Calculated properties

We ran MACE-MPA-0 (machine-learned potential) on FeCd2SeTe2 (space group C2/m, monoclinic) and found that its bulk modulus is 42 GPa.

When Hf3SiO (space group Cmcm) (at 6 GPa) is calculated with DFT-PBEsol, the mean atomic volume is 15.0 Å³/atom.

When Ta6MoCo5 (space group Immm) is calculated with DFT (r2SCAN) (remark: not the ground state), the net spin moment is 0.71 μB/atom.

We ran hybrid DFT (HSE06) on thallium rubidium tin oxide (TlRbSn2O3) (space group R-3m, rhombohedral) and found that its heat of formation is -1.19 eV atom⁻¹.

We ran r²SCAN+D3(BJ) on C4H10N4O2 (space group P2_1/c, monoclinic) (+5.4% shear strain between [010] and [001]) and found that its ΔE vs. the undeformed cell is 0.690 meV per atom and its shear stress is 0.547 GPa.

When TaV2 (Fd-3m) is measured, the band gap is 0 eV (C-15, a metal, no gap). When C15 TaV2 is calculated with HSEsol, the calculated energy band gap is 0.00 eV.

We ran AM05 on Cu5PO4Te (space group P4/nmm) and found that its calculated energy band gap is 0.88 eV.

We ran SevenNet-l3i5+D3(BJ) (machine-learned potential) on Ti3InN (space group Pm-3m) and found that its mean atomic volume is 14.4 Å³/atom.

We ran TASK on hexagonal LiO (+1.5% uniaxial strain along [1-100], other dimensions held) and found that its lowest photon energy hν with α ≥ 10 μm⁻¹ is 5.790 eV, its reflectivity at 589 nm is 5.278 %, its real refractive index (589 nm) is 1.597, its optical constant k at λ = 589 nm is 0.000, its real refractive index (193 nm) is 1.771 and its optical constant k at λ = 193 nm is 0.655.

When PdPt4Ni3 intermetallic (space group I4/mmm, tetragonal) is calculated with TASK, the electronic DOS in a window of about ±0.2 eV centered on the Fermi energy is 0.977 states/eV per atom, the spin polarization near EF is -66.86 % and the largest atomic spin magnetic moment is 0.988 μB.

We ran MACE-MPA-0 (machine-learned potential) on Fe5PtPdNi intermetallic (space group Amm2, orthorhombic) (+1% biaxial strain in the (001) plane) and found that its mean atomic volume is 13.0 Å³/atom.

We ran MGGAC on Zr3SiN (space group Cmcm, orthorhombic) and found that its electronic DOS in a window of about ±0.2 eV centered on the Fermi energy is 0.429 states/eV per atom.

We ran G0W0+BSE on CuNCO (space group P21/m) (-0.75% biaxial strain in the (001) plane) and found that its binding energy of the first direct exciton is 1.260 eV, its lowest dipole-allowed exciton energy is 4.116 eV and its refractive index at 589 nm including excitonic effects is 1.957.

When RhCoPtAl (space group Pmmm) (spins parallel) is calculated with hybrid DFT (HSE06), the calculated energy band gap is 0.00 eV.

We ran DFT (r2SCAN) on tantalum vanadium platinum selenide (TaVPt2Se8) (space group P-1, triclinic) (remark: doubtful: it includes the strain energy of another functional's geometry) and found that its heat of formation is -0.60 eV atom⁻¹.

When La2PtAuGa4Al8 (space group I4/mmm, tetragonal) is calculated with DFT-PBEsol, the C44 is 68.89 GPa, the VRH Poisson's ratio is 0.259, the vL (polycrystal) is 5.145 km s⁻¹, the isotropic aggregate VS is 2.935 km s⁻¹ and the Debye temperature ΘD from the average sound velocity is 364.9 K.

When La4SeS3O4 (space group Cm, monoclinic) (at 4 GPa) is calculated with DFT (r2SCAN), the calculated energy band gap is 1.52 eV.

When NiAgPd2In2 intermetallic (space group P3m1, trigonal) is calculated with optB86b-vdW, the electronic DOS in a window of about ±0.2 eV centered on the Fermi energy is 0.445 states/eV per atom.

We ran MS1 on Cu2GeTe3 (space group Cm, monoclinic) (Cm order) and found that its electronic DOS in a window of about ±0.4 eV centered on the Fermi energy is 0.397 states/eV per atom.

We ran PBEsol+DMFT on Ta5CoRu5Pt (space group Imm2) and found that its largest long-lived d-shell local moment in the paramagnetic state is 0.302 μB, its largest equal-time local magnetic moment of any d shell is 1.501 μB and its ratio of the quasiparticle effective mass to the band mass is 1.157.

When barium hafnium vanadium oxide (BaHfV2O8) (space group P-3m1, trigonal) is calculated with DFT (r2SCAN), the bulk modulus is 76 GPa.

When XeF2 (space group I4/mmm, tetragonal) is calculated with r²SCAN+D3(BJ), the reciprocal of the direction-averaged inverse hole effective mass is 1.509 m_e.

When GeSe2 (space group Pa-3, cubic) is calculated with DFT (LDA) (remark: doubtful: it includes the strain energy of another functional's geometry), the total energy with respect to the P41212 structure is 84.13 meV per atom.

When hafnium gallium nitride (Hf10Ga6N) (space group P-31m, trigonal) is calculated with PET-OMat-S (machine-learned potential), the heat of formation is -0.63 eV atom⁻¹.

When vanadium bromide (VBr3) (space group C2/m, monoclinic) (no spin) is calculated with DFT (r2SCAN), the electronic DOS in a window of about ±0.4 eV centered on the Fermi energy is 0.767 states/eV per atom.

We ran DFT (r2SCAN) on calcium aluminum arsenide (CaAl2As2) (space group P6_3/mmc, hexagonal) (on the lattice of CaTl2As2) and found that its G_VRH is 28.04 GPa, its Hill-averaged Young's modulus is 60.10 GPa, its C11 is 63.23 GPa, its C12 is 4.82 GPa and its C13 is 1.50 GPa.

We ran DFT (LDA) on monoclinic HfO2 (space group P2_1/c, monoclinic) (-2.25% biaxial strain in the (001) plane, other dimensions held) and found that its CBM effective mass is 1.08 m_e.

When yttrium gallium germanide (Y4Ga5Ge) (space group C2/m, monoclinic) is calculated with PET-MAD-S 1.6 (machine-learned potential), the mean atomic volume is 21.5 Å³/atom.

We ran hybrid DFT (HSE06) on W2Ru7Ni intermetallic (space group P3m1, trigonal) and found that its electronic DOS in a window of about ±0.2 eV centered on the Fermi energy is 0.666 states/eV per atom.

When ordered Sn1.5Si1.5N4 (space group C2, monoclinic) is calculated with DFT (r2SCAN) (remark: doubtful), the reciprocal of the direction-averaged inverse hole effective mass is 1.531 m_e.

When Sc3NbCo4 intermetallic (space group P4/mmm, tetragonal) is calculated with SevenNet-0 (machine-learned potential), the G_VRH is 29.95 GPa, the Hill-averaged Young's modulus is 84.07 GPa, the C11 is 179.4 GPa, the C12 is 137.6 GPa, the C13 is 122.8 GPa and the C33 is 180.5 GPa.

When ordered GeS0.5Se1.5 (space group P-1, triclinic) is calculated with rev-vdW-DF2, the mean atomic volume is 22.6 Å³/atom.